HSE06 hybrid DFT predicts that CuNiGe3O8 in Cm (ε_biax = -2.25% in the (100) plane) (remark: without LO-TO splitting) has a highest zone-center phonon frequency of 784 cm⁻¹.

SevenNet-0 (machine-learned potential) gives Fe2Ga2Ge in P-3m1 (remark: not the ground state; without LO-TO splitting) a highest zone-center phonon frequency of 226 cm⁻¹.